First-principles data

Within r²SCAN, Hf2Sm2O7 pyrochlore (remark: 4f moments left out) is found to have a net spin moment of 0.00 μ_B/atom.
PdSnS4 (space group R-3m) was studied in r2SCAN+rVV10, where its net spin moment equals 0.00 μ_B/atom.
orthorhombic CoMnEr (space group Imma) was studied in r²SCAN (remark: 4f moments left out), where its net spin moment equals 1.32 μ_B/atom.
trigonal Al3CuIr (space group P3m1) was studied in r²SCAN, where its net spin moment equals 0.00 μ_B/atom.
hexagonal Hf5Si3 (space group P6_3/mcm) was studied in r²SCAN, where its net spin moment equals 0.00 μ_B/atom.
Within r2SCAN+rVV10, orthorhombic BeZn2Te3 (space group Cmc2_1) is found to have a net spin moment of 0.00 μ_B/atom.
orthorhombic CaNaCsI4 (space group Pnma) was studied in r²SCAN, where its net spin moment equals 0.00 μ_B/atom.
orthorhombic InZnRbAs2 (space group Pnma) was studied in HSE06+D3, where its net spin moment equals 0.00 μ_B/atom.
Within r²SCAN, monoclinic Al4Gd4O11 (space group Pm) is found to have a net spin moment of 0.00 μ_B/atom.
Within r²SCAN, rhombohedral Mn2Pb7Si6O21 (space group R-3) is found to have a net spin moment of 0.00 μ_B/atom.
As2O3 (space group R3c) was studied in r²SCAN, where its net spin moment equals 0.00 μ_B/atom.
Within r²SCAN, tetragonal Co2LuSi2 (space group I4/mmm) is found to have a net spin moment of 0.00 μ_B/atom.
LiTiNbO5 (space group I4/m) was studied in r²SCAN, where its net spin moment equals 0.00 μ_B/atom.
Cu3ZnPo4 (space group I-42m) was studied in r2SCAN+rVV10, where its net spin moment equals 0.00 μ_B/atom.
orthorhombic InSiAs (space group Imm2) was studied in r2SCAN+rVV10, where its net spin moment equals 0.00 μ_B/atom.
tetragonal Ag4AsSe4Cl (space group P4/n) was studied in r²SCAN, where its net spin moment equals 0.00 μ_B/atom.
tetragonal HfLuN2 (space group I4_1/amd) was studied in r²SCAN, where its net spin moment equals 0.00 μ_B/atom.
orthorhombic Na2RbPO4 (space group Pna2_1) was studied in r²SCAN, where its net spin moment equals 0.00 μ_B/atom.
monoclinic dititanium trioxide (Ti2O3) (space group P2_1/c) was studied in r2SCAN+U, where its net spin moment equals 0.00 μ_B/atom.
Within r²SCAN, Be2Al (space group Fd-3m) is found to have a net spin moment of 0.00 μ_B/atom.
NaBeP (space group P63/mmc) was studied in HSE06+D3, where its net spin moment equals 0.00 μ_B/atom.
tetragonal aluminium orthovanadate (AlVO4) (space group I4_1md) was studied in r²SCAN, where its net spin moment equals 0.00 μ_B/atom.
Within r²SCAN, PaTcSn (space group P-62m) is found to have a net spin moment of 0.10 μ_B/atom.
Within r²SCAN, rhombohedral lead selenohypodiphosphate (Pb2P2Se6) (space group R-3) is found to have a net spin moment of 0.00 μ_B/atom.